{"compound": "Fe3Co2", "space_group": "C2/m, No. 12", "system": "under biaxial strain of -1.2% in the (001) plane", "method": "r2SCAN", "maximum first-shell bond length around iron [Å]": 2.478, "strain component in the direction normal to (001) [%]": 0.749}
{"compound": "ferroselite (FeSe2)", "system": "P = 8 GPa", "method": "r2SCAN", "maximum first-shell bond length around iron [Å]": 2.335, "(V − V0)/V0 [%]": -5.415}